formula, case, theory, remark, intrinsic-atomic-orbital (IAO) charge of W (ground state) [e]
amorphous In3GaZn2O8 with an amorphous HfO2 overlayer, added W atom (bonded to 6 O at 1.78 to 2.21 Å; 3.0 Å into the amorphous In3GaZn2O8 from the interface) at W on In's site with added H (charge +4; 4.5 Å into the amorphous In3GaZn2O8 from the interface) in a stack, HSE06, one small model of the interface; includes a wider rearrangement of the stack, 2.02